Simulation summary

We ran PET-OMat-S (machine-learned potential) on tetragonal ordered Hf0.5Ti2.5Ga2 [P4/m] and found that its V/N is 17.0 Å³ per atom.

When Ir3Rh3Al2 [Pmmm] is calculated with LDA, the formation energy is -0.39 eV atom⁻¹.

When zinc metasilicate ilmenite is calculated with PBEsol, the conduction-band effective mass is 0.34 mₑ.

When ScAl4N5 [Immm] is calculated with MACE-MPA-0 (machine-learned potential), the lowest Γ-point phonon frequency excluding acoustic modes (imaginary reported as negative) is 161.8 cm⁻¹.

When orthorhombic KInS2 [Pna21] (+2% biaxial strain in the (100) plane, other dimensions held) is calculated with revPBE0, the calculated direct band gap is 3.776 eV.

We ran HSE06 on monoclinic Pb2Ti3O8 [C2/m] and found that its calculated direct band gap is 3.043 eV.

When BaSr3SeTe3 [Amm2] is calculated with PBEsol, the harmonic mean of the directional hole effective masses is 0.388 mₑ.

When cubic HfWMn4 [F-43m] (+3% uniaxial strain along [111]) is calculated with r2SCAN (remark: doubtful: the average over energy may be far from the value at the Fermi level itself, and can even change the other way), the density of states within about 0.2 eV of the Fermi energy is 1.472 states/eV per atom.

When MAX-phase Ti2GaN (+1.6% uniaxial strain along [1-100]) is calculated with LDA, the density of states within about 0.2 eV of the Fermi energy is 0.432 states/eV per atom.

When trigonal Nb3Mn5Co3Zn [P3m1] is calculated with PET-OMat-S (machine-learned potential), the bulk modulus B is 183 GPa.

We ran PBEsol on rhombohedral Pb3SnZnTe5 [R3m] and found that its unit-cell edge length a is 4.422 Å, its c lattice constant is 54.27 Å, its crystal density is 7.826 g/cm3 and its average nearest-neighbor distance is 3.091 Å.

We ran r2SCAN on monoclinic ordered HgCuS1.5Te0.5 [Cm] and found that its reflectivity at 589 nm is 8.536 %, its refractive index at 589 nm is 1.695, its k (589 nm) is 0.387, its refractive index at 193 nm is 1.934 and its k (193 nm) is 1.478.